## Mg$_4$PdAg$_2$ [R$\bar{3}$m]
r2SCAN meta-GGA results
formation energy: -0.30 eV/atom

## AgBiOSe [Pca21]
r2SCAN shifted to the HSE06 gap results
refractive index at long wavelengths: 3.15
electronic permittivity: 9.91
refractive index at 589 nm: 3.78
birefringence at long wavelengths: 0.095
birefringence at 589 nm: 0.303
onset of direct absorption at 1 per μm: 1.82 eV

## RbPaI$_6$ [C2/m]
r2SCAN+rVV10 results
distance to the next valence band: 0.44 eV

## YIrSn [Pnma]
r2SCAN meta-GGA results
nearest neighbours (Ir–Sn): 2.69 Å
nearest neighbours (Y–Ir): 2.91 Å

## Mg$_2$PtSi [P6$_3$/mmc]
r2SCAN meta-GGA results
nearest neighbours (Pt–Si): 2.47 Å
nearest neighbours (Mg–Mg): 2.81 Å

## HfZrNi [Cm]
r2SCAN meta-GGA results
nearest neighbours (Ni–Ni): 2.53 Å
nearest neighbours (Hf–Ni): 2.57 Å
nearest neighbours (Zr–Ni): 2.59 Å

## AgHgSBr [Pmma]
r2SCAN+rVV10 results
electron mass (along a): 0.25 m_e
electron mass (along c): 0.34 m_e
electron mass (along b): 0.42 m_e

## LaTcO$_4$Br [C2/m]
r2SCAN meta-GGA results
formation energy: -2.25 eV/atom

## ScZr$_2$Fe [Imm2]
r2SCAN meta-GGA results
volume: 19.8 Å³/atom

## NiAgSn6 [R-3]
r2SCAN meta-GGA results
volume: 24.2 Å³/atom

## TlAcSe$_2$ [R$\bar{3}$m]
r2SCAN+rVV10 shifted to the HSE06 gap results
computed onset above band gap: 0.54 eV
onset of direct absorption at 10 per μm: 3.63 eV
direct absorption at 589 nm: 0.00 per μm
efficiency of an ideal solar cell 0.5 μm thick by direct absorption: 7.4 %

## La$_5$Ni$_2$Pd$_5$ [C2/m]
r2SCAN meta-GGA results
colour CIELAB (L*): 76
colour CIELAB (a*): 1
colour CIELAB (b*): 3
colour CIELAB (C*): 3

## Y$_2$Ir$_3$PtAl$_4$ [P$\bar{4}$m2]
r2SCAN meta-GGA results
reflectance (450 nm): 56 %
reflectance (550 nm): 50 %
reflectance (633 nm): 52 %
reflectance (650 nm): 52 %

## Y$_2$PtAg [Fm$\bar{3}$m]
r2SCAN meta-GGA results
volume: 22.2 Å³/atom

## Zr5Bi3S [P63/mcm]
r2SCAN meta-GGA results
electrons per atom (filled shells, S 3p): 4.5
band centre from the Fermi level (filled shells, S 3p): -5.89 eV

## La$_2$Pd$_5$Zn$_2$ [P4/mmm]
r2SCAN meta-GGA results
mean interband ε2 from 800 to 2500 nm: 30

## MgIr3(SO4)6 [R3]
r2SCAN meta-GGA results
bulk over shear modulus: 1.75
longitudinal sound speed: 5.09 km/s
transverse sound speed: 2.90 km/s
mean sound speed: 3.22 km/s
Debye temperature: 413 K
minimum lattice thermal conductivity: 1.1 W/(m K)

## Pd$_2$AsO$_4$ [P$\bar{1}$]
r2SCAN meta-GGA results
computed band gap: 0.00 eV

## NaCaBiCl$_6$ [P$\bar{3}$1c]
r2SCAN+rVV10 results
formation energy: -1.95 eV/atom

## Li2SbBS4 [Pmn21]
r2SCAN shifted to the HSE06 gap results
refractive index at 589 nm (along a): 3.99
refractive index at 589 nm (along b): 2.60
refractive index at 589 nm (along c): 2.86

## ordered Rb$_{0.5}$Li$_{0.5}$YO$_2$ [Cmcm]
r2SCAN meta-GGA results
electron effective mass: 0.78 m_e

## FePt$_{12}$In$_3$ [P4/mmm]
r2SCAN meta-GGA results
nearest neighbours (Fe–Pt): 2.72 Å
nearest neighbours (Pt–Pt): 2.72 Å
nearest neighbours (Pt–In): 2.82 Å

## C$_{10}$H$_{12}$Br$_2$CuN$_4$O$_2$ [P$\bar{1}$]
r2SCAN+rVV10 results
quadrupole coupling size (O): 10.4 MHz
highest NQR line (O): 2.95 MHz
field gradient Vzz (Br): 26.6 ×10²¹ V/m²
field gradient's asymmetry (Br): 0.35
quadrupole coupling size (Br): 198 MHz
highest NQR line (Br): 101 MHz

## NdNi2In [Pmma]
r2SCAN meta-GGA results
electrons per atom (filled shells, Nd 5d): 2.4
band centre from the Fermi level (filled shells, Nd 5d): -2.43 eV
electrons per atom (filled shells, Ni 3d): 8.9
band centre from the Fermi level (filled shells, Ni 3d): -1.79 eV
electrons per atom (filled shells, In 5s): 1.2
band centre from the Fermi level (filled shells, In 5s): -6.01 eV